Simulation summary

Ti2CuSi2 (C2/m) / DFT-r2SCAN / shear elastic modulus 86.6 GPa / elastic modulus 220 GPa / Poisson coefficient 0.27 / density 5.06 g/cm³ / bulk modulus B 158 GPa / universal anisotropy factor A_U 0.47
LuRhGe (Pnma) / DFT-r2SCAN / shear elastic modulus 65.1 GPa / elastic modulus 169 GPa / Poisson coefficient 0.30 / density 10.9 g/cm³ / bulk modulus B 138 GPa / universal anisotropy factor A_U 0.26
Rh9La2B6 (P6/mmm, No. 191) / DFT-r2SCAN / shear elastic modulus 101 GPa / elastic modulus 262 GPa / Poisson coefficient 0.29 / density 8.94 g/cm³ / bulk modulus B 210 GPa / universal anisotropy factor A_U 0.14
cesium hexachlororhenate (Fm-3m, No. 225) / r2SCAN+rVV10 / shear elastic modulus 8.9 GPa / elastic modulus 22.5 GPa / Poisson coefficient 0.26 / density 4.20 g/cm³ / bulk modulus B 15.9 GPa / universal anisotropy factor A_U 0.37
orthorhombic potassium perchlorate / DFT-r2SCAN / shear elastic modulus 9.7 GPa / elastic modulus 25.3 GPa / Poisson coefficient 0.30 / density 2.57 g/cm³ / bulk modulus B 21.6 GPa / universal anisotropy factor A_U 0.71; vs lab value: density 2520 kg/m³ (298 K), bulk modulus 19.3 GPa
LaTiRh2Al (I-4m2) / DFT-r2SCAN / shear elastic modulus 10.1 GPa / elastic modulus 29.5 GPa / Poisson coefficient 0.46 / density 7.23 g/cm³ / bulk modulus B 117 GPa / universal anisotropy factor A_U 12
CoNiLiF6 (P42nm, No. 102) / r2SCAN+U / shear elastic modulus 42.5 GPa / elastic modulus 110 GPa / Poisson coefficient 0.30 / density 4.14 g/cm³ / bulk modulus B 91.0 GPa / universal anisotropy factor A_U 1.1
La2AgAlS5 (Cmc21) / DFT-r2SCAN / shear elastic modulus 28.9 GPa / elastic modulus 75.8 GPa / Poisson coefficient 0.31 / density 4.78 g/cm³ / bulk modulus B 64.2 GPa / universal anisotropy factor A_U 0.72
Zn3Sc2Ca (P4/mmm, No. 123) / DFT-r2SCAN / shear elastic modulus 39.6 GPa / elastic modulus 98.1 GPa / Poisson coefficient 0.24 / density 4.48 g/cm³ / bulk modulus B 62.9 GPa / universal anisotropy factor A_U 0.99
BaY2MnS5 (I4/mcm) / DFT-r2SCAN / shear elastic modulus 33.9 GPa / elastic modulus 87.2 GPa / Poisson coefficient 0.28 / density 4.33 g/cm³ / bulk modulus B 67.4 GPa / universal anisotropy factor A_U 0.16
half-Heusler RhHfSb (F-43m, No. 216) / DFT-r2SCAN / shear elastic modulus 70.9 GPa / elastic modulus 184 GPa / Poisson coefficient 0.30 / density 10.9 g/cm³ / bulk modulus B 155 GPa / universal anisotropy factor A_U 0.03
Zn4AgY (P6/mmm, No. 191) / DFT-r2SCAN / shear elastic modulus 37.6 GPa / elastic modulus 98.1 GPa / Poisson coefficient 0.31 / density 7.23 g/cm³ / bulk modulus B 82.4 GPa / universal anisotropy factor A_U 0.45
SnSrBaGe (Amm2, No. 38) / DFT-r2SCAN / shear elastic modulus 22.5 GPa / elastic modulus 55.4 GPa / Poisson coefficient 0.23 / density 5.03 g/cm³ / bulk modulus B 34.0 GPa / universal anisotropy factor A_U 0.44
VNi2Te2Se (P21/m, No. 11) / r2SCAN+rVV10 / shear elastic modulus 18.1 GPa / elastic modulus 45.7 GPa / Poisson coefficient 0.26 / density 6.52 g/cm³ / bulk modulus B 26.3 GPa / universal anisotropy factor A_U 3.7
NbV2O7 (Pa-3) / r2SCAN+U / shear elastic modulus 33.7 GPa / elastic modulus 89.3 GPa / Poisson coefficient 0.33 / density 3.04 g/cm³ / bulk modulus B 85.6 GPa / universal anisotropy factor A_U 0.36
RuMnNbSi (F-43m, No. 216) / DFT-r2SCAN / shear elastic modulus 125 GPa / elastic modulus 323 GPa / Poisson coefficient 0.30 / density 8.65 g/cm³ / bulk modulus B 263 GPa / universal anisotropy factor A_U 0.06